Mn2Fe3Pt2Ni3 [No. 99], (110) slab, 5.5 Å film
functional: HSEsol
remark: not the ground state
maximum spin magnetic moment on a single atom: 4.582 μ_B

MgAl2O4 spinel [No. 227], substitutional P on the O site (P_O), 1 in 32
functional: HSE
theoretical width of the largest electronic gap close to EF: 3.140 eV
theoretical energy separation between the highest filled and lowest empty states: 0.782 eV
net μ_spin per cell: 1 μ_B
maximum spin magnetic moment on a single atom: 0.328 μ_B

WAlO4 [No. 12], substitutional Ge on the Al site (Ge_Al), 1 in 6
functional: r2SCAN-L
remark: doubtful: it includes the strain energy of another functional's geometry
substitution energy: 4.5 eV

Y2HfP3 [No. 139]
functional: GGA-PBEsol
DOS near EF (about ±0.2 eV): 0.242 states/eV per atom
arithmetic mean of the Voigt and Reuss shear moduli: 73.92 GPa
Young's modulus (Voigt–Reuss–Hill average): 181.2 GPa
elastic stiffness coefficient c11: 200.5 GPa
elastic stiffness coefficient c12: 98.62 GPa
elastic stiffness coefficient c13: 28.25 GPa